Simulation summary

| Compound | System | Theory | Remark | Result |
|---|---|---|---|---|
| NH₄⁺-assisted cleavage by F⁻ of the Si–O bond in a Si(OH)F₂-OSi(OH)₃ cluster representing SiO₂ in water | 1 M pre-complexed etchant, +3 explicit H2O, associative route | ωB97M-V/C-PCM//B3LYP-D4 | this method missed its lab check | activation free energy at 25 °C (largest rise from the reactants or any earlier minimum) 74.4 kJ mol⁻¹; log10 of the Eyring rate constant per bond (s⁻¹) at 25 °C and 1 M preassociated etchant -0.2 |
| the reaction H2O* + Cl* → HCl* + OH* on Al/Cu-terminated θ-CuAl2(101) | - | optB88-vdW//rev-vdW-DF2 | the same calculation in rev-vdW-DF2 missed its lab check; the top lies below the separated reactants or products | E_a relative to separately adsorbed reactants 0.55 eV |